Simulation summary

formula  symmetry  functional  remark  result
Na5AgAs2  P63/mmc  r2SCAN+rVV10  -  mean Na Bader volume 11.2 Å3; mean Ag Bader volume 36.4 Å3; mean As Bader volume 52.6 Å3
CoInGa2O6  C2/c  r2SCAN+U shifted to the HSE06 gap  -  n(0) 2.00; electronic part of the relative permittivity (εel) 4.02; refractive index at a wavelength of 589 nm 2.08; long-wavelength birefringence 0.202; double refraction for 589 nm light 0.259; Abbe number Vd 14
NaAgCuBr5  C2/c  r2SCAN+U+rVV10  -  shortest Cu–Br distance 2.37 Å; shortest Ag–Br distance 2.59 Å; shortest Na–Br distance 2.97 Å
B2 F9 O6 Tm5  C2/c  HSE06  4f levels left out  calculated minimum direct band gap 8.14 eV
Al1 Au3 Ba2  Pmm2  r2SCAN  -  N(EF) with SOC 0.58 per eV per atom
Rh5 Sb1 Zr2  Pbam  r2SCAN  -  interband ε2 at 3 eV 23; interband ε2 at 5 eV 12
P5 Sr1  P2_1/m  r2SCAN  -  mean Sr Bader volume 19.0 Å3; mean P Bader volume 23.4 Å3
F8 Ga1 Hg2 Na1  P2/m  r2SCAN  -  n-type DOS effective mass 0.51 m0; Nc at room temperature 9.2e+18 cm^-3; energy distance from the lowest conduction band to the next 2.75 eV; valence-band hole effective mass 4.7 m0; mdh* 14 m0; Nv at room temperature 1.3e+21 cm^-3